Calculations on Fe<sub>4</sub>Co(100) [C2/m, no. 12] (10.5 Å thick layer) with r2SCAN (remark: doubtful) yield a N(E) within ~0.2 eV of E<sub>F</sub> of 1.791 states/eV per atom.
With PBEsol, we obtain for SrCu<sub>2</sub>Sb<sub>2</sub>(100) [P4/nmm, no. 129] (9.0 Å thick layer) a N(E) within ~0.2 eV of E<sub>F</sub> of 0.410 states/eV per atom.
Calculations on a (100) thin film of InBi (thickness ~10 Å, Sb replacing the outermost Bi atoms) with RPBE yield a N(E) within ~0.2 eV of E<sub>F</sub> of 0.341 states/eV per atom.
With PBE, we obtain for Pt2Mo-type MoNi<sub>2</sub>(110) (8.4 Å thick layer) a N(E) within ~0.2 eV of E<sub>F</sub> of 0.774 states/eV per atom.
With PBEsol, we obtain for Fe<sub>2</sub>PtPd(110) [Pmmm, no. 47] (4.3 Å thick layer) a N(E) within ~0.2 eV of E<sub>F</sub> of 0.894 states/eV per atom, a spin polarization near the Fermi level of -64.58 % and a largest single-site spin moment (m<sub>max</sub>) of 3.008 Bohr magnetons.
Calculations on WSiC<sub>2</sub>(11-20) [R3m, no. 160] (9.3 Å thick layer) with PBEsol yield a N(E) within ~0.2 eV of E<sub>F</sub> of 0.401 states/eV per atom.
Calculations on the (110) surface of beta-LiPb [Pm-3m] (12.4 Å film) with PBE yield a N(E) within ~0.2 eV of E<sub>F</sub> of 0.356 states/eV per atom.
With r2SCAN, we obtain for ordered Hf<sub>0.8</sub>Zr<sub>0.2</sub>N [Immm, no. 71] a N(E) within ~0.2 eV of E<sub>F</sub> of 0.279 states/eV per atom.
Calculations on fcc Sn(111) (8.4 Å thick layer) with PBE yield a N(E) within ~0.2 eV of E<sub>F</sub> of 0.597 states/eV per atom.
With LDA, we obtain for Heusler Ru<sub>2</sub>TiSn [Fm-3m, no. 225] (remark: doubtful) a N(E) within ~0.2 eV of E<sub>F</sub> of 0.176 states/eV per atom.
Calculations on ordered Hf<sub>0.5</sub>Zr<sub>0.5</sub>(11-20) [P-6m2, no. 187] (9.5 Å thick layer) with PBEsol (remark: doubtful) yield a N(E) within ~0.2 eV of E<sub>F</sub> of 0.886 states/eV per atom.
With AM05, we obtain for MnNiTe<sub>2</sub>(11-20) [R-3m, no. 166] (3.8 Å thick layer) (remark: doubtful) a N(E) within ~0.2 eV of E<sub>F</sub> of 0.793 states/eV per atom, a spin polarization near the Fermi level of 81.63 % and a largest single-site spin moment (m<sub>max</sub>) of 4.006 Bohr magnetons.
With LDA, we obtain for ordered PtGe<sub>0.5</sub>Si<sub>0.5</sub>(010) [Pmc2<sub>1</sub>, no. 26] (6.1 Å thick layer) a N(E) within ~0.2 eV of E<sub>F</sub> of 0.553 states/eV per atom.
Calculations on α-WSi<sub>2</sub>(110) (6.8 Å thick layer) with PBEsol yield a N(E) within ~0.2 eV of E<sub>F</sub> of 0.697 states/eV per atom.
Calculations on FeCoAs2 [Pmn21] with PBEsol (remark: doubtful) yield a N(E) within ~0.2 eV of E<sub>F</sub> of 0.366 states/eV per atom.
With r2SCAN, we obtain for Ag<sub>2</sub>In(11-20) [R-3m, no. 166] (4.7 Å thick layer) a N(E) within ~0.2 eV of E<sub>F</sub> of 0.455 states/eV per atom.
Calculations on the (11-20) surface of ScCu2N2Cl [P-6m2] (4.8 Å film) with AM05 yield a N(E) within ~0.2 eV of E<sub>F</sub> of 0.769 states/eV per atom.
With PBEsol, we obtain for PtGe<sub>2</sub>(001) [Pnnm, no. 58] (4.4 Å thick layer) a N(E) within ~0.2 eV of E<sub>F</sub> of 0.476 states/eV per atom.
With PW91, we obtain for ordered CrP<sub>0.5</sub>As<sub>0.5</sub>(100) [Pmn2<sub>1</sub>, no. 31] (4.7 Å thick layer) (remark: doubtful) a N(E) within ~0.2 eV of E<sub>F</sub> of 0.519 states/eV per atom.
With PBEsol, we obtain for Ti<sub>4</sub>C<sub>3</sub>N(11-20) [R-3m, no. 166] (6.0 Å thick layer) a N(E) within ~0.2 eV of E<sub>F</sub> of 0.461 states/eV per atom.
With r2SCAN, we obtain for a 2D sheet of VSnSe<sub>4</sub> [P2/m, no. 10] (2-layer stack) a N(E) within ~0.2 eV of E<sub>F</sub> of 0.418 states/eV per atom and a spin polarization near the Fermi level of 61.91 %.
Calculations on B1 GeC(001) (15.2 Å thick layer) with WC yield a N(E) within ~0.2 eV of E<sub>F</sub> of 0.399 states/eV per atom.
With BLYP, we obtain for NiZnAl<sub>2</sub>(100) [P2<sub>1</sub>/m, no. 11] (18.6 Å thick layer) a N(E) within ~0.2 eV of E<sub>F</sub> of 0.385 states/eV per atom.
Calculations on a sheet of ZrTiTe4 [P2/m] (3 layers) with LDA (remark: doubtful) yield a N(E) within ~0.2 eV of E<sub>F</sub> of 0.367 states/eV per atom.
With rVV10, we obtain for L10 CoPt(110) [P4/mmm, no. 123] (3.8 Å thick layer) a N(E) within ~0.2 eV of E<sub>F</sub> of 1.424 states/eV per atom, a spin polarization near the Fermi level of -71.10 % and a largest single-site spin moment (m<sub>max</sub>) of 2.037 Bohr magnetons.
With r2SCAN, we obtain for ordered W<sub>0.8</sub>Mo<sub>0.2</sub>(010) [Fmmm, no. 69] (4.5 Å thick layer) a N(E) within ~0.2 eV of E<sub>F</sub> of 0.962 states/eV per atom.
Calculations on RuCoGeSi(001) [P2<sub>1</sub>, no. 4] (4.7 Å thick layer) with PBEsol yield a N(E) within ~0.2 eV of E<sub>F</sub> of 0.917 states/eV per atom, a spin polarization near the Fermi level of -21.97 % and a largest single-site spin moment (m<sub>max</sub>) of 0.763 Bohr magnetons.
With PBEsol, we obtain for BaFe<sub>2</sub>P<sub>2</sub> [I4/mmm, no. 139] a N(E) within ~0.2 eV of E<sub>F</sub> of 0.512 states/eV per atom.
Calculations on Al<sub>2</sub>Ni(11-20) [P-3m1, no. 164] (9.7 Å thick layer) with PBEsol (remark: doubtful: the k-mesh, or the interpolation on it, may be too coarse) yield a N(E) within ~0.2 eV of E<sub>F</sub> of 0.556 states/eV per atom.
With PBE, we obtain for Ta<sub>3</sub>CN<sub>2</sub>(010) [Amm2, no. 38] (18.5 Å thick layer) a N(E) within ~0.2 eV of E<sub>F</sub> of 0.345 states/eV per atom.
With PBE, we obtain for cubic ZrC(001) (4.7 Å thick layer) a N(E) within ~0.2 eV of E<sub>F</sub> of 0.100 states/eV per atom.
Calculations on Ni(001) (5.2 Å thick layer) with PBE yield a N(E) within ~0.2 eV of E<sub>F</sub> of 1.599 states/eV per atom, a spin polarization near the Fermi level of -77.61 % and a largest single-site spin moment (m<sub>max</sub>) of 0.741 Bohr magnetons.